DFT results

* La<sub>3</sub>Pt<sub>2</sub>Zn<sub>9</sub> in Immm: DFT (r2SCAN) spectral width of the indefinite-permittivity range 0.00 eV, average interband contribution to Im(ε) in the 800–2500 nm range 52
* PuP2S6 in P42/m: r2SCAN+rVV10 splitting between the top valence band and the next same-spin band 0.00 eV
* Mg<sub>2</sub>AgGa<sub>2</sub>Al<sub>2</sub> in C2/m: DFT (r2SCAN) compression modulus 57 GPa
* Sr<sub>2</sub>MgAl<sub>3</sub>Ge<sub>4</sub> in P-4m2: DFT (r2SCAN) modulus of the magnesium nuclear quadrupole coupling e²Qq/h 0.836 MHz, highest Mg NQR frequency 0.251 MHz
* Zr<sub>2</sub>Rh<sub>3</sub>In in P-3m1: DFT (r2SCAN) average Bader charge of Zr 1.69 e, average Bader charge of Rh -1.24 e, average Bader charge of In 0.34 e
* WFeCo<sub>2</sub> in Fm-3m: DFT (r2SCAN) W 5d partial density of states at the Fermi level per eV per W atom 0.59, Fe 3d partial density of states at the Fermi level per eV per Fe atom 1.00, Co 3d partial density of states at the Fermi level per eV per Co atom 0.28
* BaTmF<sub>5</sub> in C2/c: DFT (r2SCAN) Tm–F nearest-neighbor distance 2.19 Å, Ba–F nearest-neighbor distance 2.66 Å
* BaCuSn<sub>4</sub> in Cmcm: DFT (r2SCAN) DOS at the Fermi level 0.41 per eV per atom